a free-standing (011) film of 8 cation layers cut from polar orthorhombic (Pca21) Hf0.5Zr0.5O2, polar axis c, Hf and Zr in alternate planes, at -1.5% biaxial strain, bare, faces named by its polarization as cut; r²SCAN+rVV10 (remark: not checked against measurements; the film left that phase as it relaxed, and what it became depends on the search; the k-mesh can miss a band edge); ionization energy (IE) of the surface toward which the polarization points: 6.06 eV; ionisation potential at the negatively polarised face: 6.06 eV; electron affinity E_vac − E_C on the side with positive bound polarization charge: 2.01 eV; P− surface electron affinity: 2.01 eV; calculated E_g (counting any surface states): 4.05 eV
SiO2 (amorphous, dried, strained and exposed Si, free OH: 1.4/nm²), surface Si atom (bonded to 4 O, and to O of the adsorbate; 0.8 Å below the adsorbate-free surface's top heavy atom) beside intact adsorbed Hf(MeCp)2Me(OMe), areal coverage of 0.69 per square nanometer; HSE06 ΔSCF on r²SCAN+rVV10 geometries (remark: its lab check passed, but had no case like this; one small patch, and a learned potential made the glass; the surface is metastable, as it has a lower form); BE(Si 2p3/2) relative to E_vac of the surface prior to adsorption (single-line experimental calibration): 108.94 eV; XPS chemical shift of Si 2p3/2 from the substrate component: 0.09 eV
a-InGaZnO (In:Ga:Zn = 2:2:1), In atom (bonded to 6 O; 2.87 Å from the defect) at interstitial H (charge -1; as a hydroxyl; nearest metals Ga at 2.3 Å, In at 2.5 Å, In at 2.7 Å, In at 2.9 Å and Zn at 3.2 Å); DFT (r2SCAN) (remark: such values missed their lab check, which had only other elements; a learned potential made the glass; metals trap two of the electrons, and in HSE06 such forms are almost never as stable as charge +1); ¹¹⁵In quadrupolar coupling constant C_Q: 152 MHz; EFG asymmetry parameter η: 0.70
amorphous Si3N4 surface with 4.3 NH2 nm⁻² and 4.3 NH nm⁻², reaction [C2H3O2]* + MoF6 → F* + [C2H3O2]MoF5 at a full inhibitor layer of acetic acid (bound by AcOH + NH2* → C2H3O2* + NH3; 4.3 per nm²), less one molecule per cell,, slab cell with a surface area of 1.16 nm²; HSE06-D3(BJ)//r²SCAN+rVV10 (remark: not checked against measurements; its edge-sharing tetrahedra may be unusually reactive; one patch of a glass that a learned potential made; the slab has a lower form); ΔE_rxn (separated reactants → separated products): 0.00 eV